Computed values

When PbAgLi2 (F-43m) is calculated with r2SCAN, the compression modulus is 46 GPa.
We ran MACE-MPA-0 (machine-learned potential) on Al2Ga5LaO12 (R3) and found that its compression modulus is 184 GPa.
We ran SevenNet-0 (machine-learned potential) on Al2CuPtRu2 (P4/mmm) and found that its compression modulus is 172 GPa.
When Ni2Co2SiGe (P3m1) is calculated with PET-OMat-S (machine-learned potential), the compression modulus is 198 GPa.
When Si3CO8 (C2) is calculated with SevenNet-0 (machine-learned potential), the compression modulus is 30 GPa.
We ran PET-OMat-S (machine-learned potential) on VWHfC3 (P-3m1) (P-3m1 order with 33% unlike pairs) and found that its compression modulus is 288 GPa.
When BaSc2TiO6 (Imm2) is calculated with MACE-MPA-0+D3(BJ) (machine-learned potential), the compression modulus is 123 GPa.
We ran LAK on InBi3N4 (Pm-3m) and found that its compression modulus is 127 GPa.
When Al2Ga2Sb3As (C2) is calculated with PET-OMat-S (machine-learned potential), the compression modulus is 50 GPa.
When Co5Pt3Ni2 (P4/mmm) is calculated with PET-OMat-S (machine-learned potential), the compression modulus is 122 GPa.
We ran MACE-MPA-0 (machine-learned potential) on VMn2BiO7 (Cm) and found that its compression modulus is 93 GPa.
When ScSiGeNbO8 (I-4m2) is calculated with SevenNet-l3i5 (machine-learned potential), the compression modulus is 209 GPa.
We ran PET-OMAD-S+D3(BJ) (machine-learned potential) on ordered InTe0.5Se0.5 (R3m) and found that its compression modulus is 32 GPa.
When fcc Ag is calculated with PBE, the compression modulus is 91 GPa. When it is measured, the bulk modulus is 103.6 GPa (single crystal, from (C11+2C12)/3, ultrasonic).
When PtKS6I (P312) is calculated with MACE-MPA-0 (machine-learned potential), the compression modulus is 19 GPa.
We ran r2SCAN on ordered Ta0.5Nb0.5C (P4/mmm) and found that its compression modulus is 326 GPa.